Within HSE, Ba6Mg2In(110) surface (Fmmm, No. 69) (film 11.2 angstroms in thickness) is found to have a workfunction of 2.4 eV.

The neutral Va_{Fr} defect in Fr2NaAsBr6 (Fm-3m, No. 225) (pure-element reservoirs, 40-atom supercell) was studied in LAK (remark: doubtful: it includes the strain energy of another functional's geometry), where its ΔEf equals 5.4 eV.

Within r²SCAN, the As_{B} defect in CuBC4N4 (copper(I) tetracyanoborate) (P-43m, No. 215) (1 of 4 replaced) is found to have a substitution energy E_sub of 4.2 eV.

Within HSE, the Zr_{La} defect in La2InGe2 (P4/mbm, No. 127) (dopant: Zr, 12.5%) is found to have a DOS near EF (about ±0.4 eV) of 0.369 states/eV per atom.

Be3ZnTe2S2 (Cmm2, No. 35) was studied in GGA-PBEsol, where its electron effective mass m* equals 0.32 mₑ.

Within GGA-PBEsol, the Na_{Ta} defect in Ba2LaTaO6 (R-3, No. 148) (1 of 4 replaced) (remark: doubtful) is found to have a M_tot per cell of 4 Bohr magnetons.

The Ir_{Rh} defect in NbRhCu4 (F-43m, No. 216) (1 of 4 replaced) was studied in GGA-PBEsol, where its substitution energy E_sub equals 0.0 eV.

Zr2NiP2 (P63/mmc) was studied in SevenNet-0 (machine-learned potential), where its mean atomic volume equals 16 Å^3/atom.